Q: What does HISS give for La2LuY3Bi6 (space group C2/m)?
A: The density of states within about 0.4 eV of the Fermi energy is 0.086 states/eV per atom and the energy of mixing ΔE_mix (reference states: LaYBi2 and LuYBi2, both in space group R-3m) is 10.23 meV per atom.

Q: What does LDA give for hexagonal TiNb2 (space group P6_3/mmc)?
A: The density of states within about 0.4 eV of the Fermi energy is 1.178 states/eV per atom.

Q: What does r2SCAN give for FeCo3B2 (space group Fmm2)?
A: The density of states within about 0.4 eV of the Fermi energy is 0.553 states/eV per atom, the electron spin polarization in an energy window around EF is -55.77 %, the highest zone-center phonon frequency of the computed cell is 571.2 cm^-1 and the largest on-site spin moment is 2.725 μ_B.

Task: estimate the WC result for orthorhombic YRh2GaBC (space group Fmm2).
Answer: density of states within about 0.4 eV of the Fermi energy 0.410 states/eV per atom

Task: estimate the r2SCAN result for orthorhombic MgMn2Au2Sn (space group Imm2) (remark: not the ground state).
Answer: density of states within about 0.4 eV of the Fermi energy 0.459 states/eV per atom, electron spin polarization in an energy window around EF -37.31 %, highest zone-center phonon frequency of the computed cell 268.6 cm^-1 and largest on-site spin moment 4.172 μ_B

Q: What does r2SCAN give for hexagonal HfV2N3 (space group P-6m2)?
A: The density of states within about 0.4 eV of the Fermi energy is 0.393 states/eV per atom.

Task: estimate the r2SCAN+rVV10 result for hexagonal MnP2 (space group P6/mmm) (remark: not the ground state).
Answer: density of states within about 0.4 eV of the Fermi energy 0.586 states/eV per atom and largest on-site spin moment 4.139 μ_B

Q: What does HSE06 give for Rb2KPdCl2F4 (space group I4/m)?
A: The density of states within about 0.4 eV of the Fermi energy is 0.275 states/eV per atom.

Task: estimate the r2SCAN result for orthorhombic Mn3B4 (space group Immm).
Answer: density of states within about 0.4 eV of the Fermi energy 0.302 states/eV per atom, electron spin polarization in an energy window around EF 3.10 %, highest zone-center phonon frequency of the computed cell 882.0 cm^-1 and largest on-site spin moment 2.526 μ_B
When it is measured, the ordered moment is 2.92 μB (orthorhombic, for Mn, 4.2 K, Mn I site).

Task: estimate the HSE06 result for Al2In2PAs3 (space group C2/m).
Answer: density of states within about 0.4 eV of the Fermi energy 0.323 states/eV per atom and energy of mixing ΔE_mix (reference states: In4PAs3 and Al4PAs3, both in space group C2/m) 28.05 meV per atom

Task: estimate the r2SCAN result for cubic CaLaPb6 (space group Fm-3m).
Answer: density of states within about 0.4 eV of the Fermi energy 0.495 states/eV per atom and highest zone-center phonon frequency of the computed cell 146.0 cm^-1

Q: What does vdW-DF-C09 give for monoclinic Mg6NbV2Pb3 (space group C2/m)?
A: The density of states within about 0.4 eV of the Fermi energy is 0.703 states/eV per atom, the electron spin polarization in an energy window around EF is 30.70 % and the largest on-site spin moment is 2.487 μ_B.

Task: estimate the r2SCAN result for Zr3P4 (space group I-43d).
Answer: density of states within about 0.4 eV of the Fermi energy 0.191 states/eV per atom

Q: What does PBEsol give for monoclinic Ba5Sr3Au4 (space group Cm)?
A: The density of states within about 0.4 eV of the Fermi energy is 0.814 states/eV per atom, the Hill-averaged shear modulus GH is 6.39 GPa, the E_Hill is 16.69 GPa, the highest zone-center phonon frequency of the computed cell is 106.0 cm^-1, the isotropic Poisson ratio (VRH) is 0.305 and the aggregate compressional wave velocity VP is 2.054 km s⁻¹.

Q: What does HSE06 give for rhombohedral Zn7S5SeTe (space group R3m)?
A: The density of states within about 0.4 eV of the Fermi energy is 0.098 states/eV per atom.

Task: estimate the r2SCAN result for tetragonal Mn2Fe4Al3In3 (space group I4/mmm).
Answer: density of states within about 0.4 eV of the Fermi energy 0.530 states/eV per atom, electron spin polarization in an energy window around EF -44.86 % and largest on-site spin moment 3.491 μ_B

Task: estimate the LDA result for trigonal BaAlSb2O8 (space group P-3m1).
Answer: density of states within about 0.4 eV of the Fermi energy 0.778 states/eV per atom

Q: What does r2SCAN+rVV10 give for trigonal WMo2O8 (space group P-3m1) ((0001) plane strained biaxially by +3%)?
A: The density of states within about 0.4 eV of the Fermi energy is 0.307 states/eV per atom and the mean biaxial stress (tension positive) is 4.065 GPa.

Q: What does PBEsol give for tetragonal Cd2SSe (space group I4_1/amd)?
A: The density of states within about 0.4 eV of the Fermi energy is 0.279 states/eV per atom.

Task: estimate the HISS result for Sc2Zr2CoNiZn2 (space group I4mm).
Answer: density of states within about 0.4 eV of the Fermi energy 0.454 states/eV per atom and highest zone-center phonon frequency of the computed cell 263.4 cm^-1

Task: estimate the LDA result for hexagonal VNb5N6 (space group P-62m).
Answer: density of states within about 0.4 eV of the Fermi energy 0.262 states/eV per atom

Task: estimate the r2SCAN+SOC result for trigonal W2Ti4C5Si (space group P3m1) (lattice parameters set to W2Mo4C5Si values).
Answer: density of states within about 0.4 eV of the Fermi energy 0.476 states/eV per atom

Task: estimate the HSE06 result for TaNbCo4Al6 (space group I4/mmm) (+1% biaxial strain in the (100) plane).
Answer: density of states within about 0.4 eV of the Fermi energy 0.317 states/eV per atom, strain energy 2.461 meV per atom and mean biaxial stress (tension positive) 3.068 GPa

Q: What does HISS give for tetragonal WRu3Si2 (space group P4/mmm)?
A: The density of states within about 0.4 eV of the Fermi energy is 0.256 states/eV per atom.

Q: What does r2SCAN give for Mg3HgSe4 (space group Pm-3m)?
A: The density of states within about 0.4 eV of the Fermi energy is 0.102 states/eV per atom, the highest zone-center phonon frequency of the computed cell is 189.2 cm^-1 and the energy of mixing ΔE_mix (reference states: MgSe and HgSe, both in space group Fm-3m) is 32.61 meV per atom.

Task: estimate the r2SCAN result for orthorhombic Hf2ZrCrN2 (space group Amm2).
Answer: density of states within about 0.4 eV of the Fermi energy 0.490 states/eV per atom, electron spin polarization in an energy window around EF 15.97 %, highest zone-center phonon frequency of the computed cell 561.0 cm^-1 and largest on-site spin moment 2.202 μ_B

Task: estimate the r2SCAN result for TaNb2Si3C6 (space group P3m1).
Answer: density of states within about 0.4 eV of the Fermi energy 0.297 states/eV per atom

Q: What does HISS give for triclinic Mo4Cu (space group P-1)?
A: The density of states within about 0.4 eV of the Fermi energy is 0.597 states/eV per atom.

Q: What does r2SCAN give for trigonal Ga5AlSb4As2 (space group P3m1)?
A: The density of states within about 0.4 eV of the Fermi energy is 0.050 states/eV per atom.

Task: estimate the PBEsol result for NiCu4 (space group I4/m).
Answer: density of states within about 0.4 eV of the Fermi energy 0.539 states/eV per atom and highest zone-center phonon frequency of the computed cell 272.3 cm^-1

Task: estimate the r2SCAN+D3(BJ) result for Li2Zn3Al (space group R-3m).
Answer: density of states within about 0.4 eV of the Fermi energy 0.245 states/eV per atom

Q: What does r2SCAN give for hexagonal Zr3C2P (space group P6_3/mmc)?
A: The density of states within about 0.4 eV of the Fermi energy is 0.245 states/eV per atom.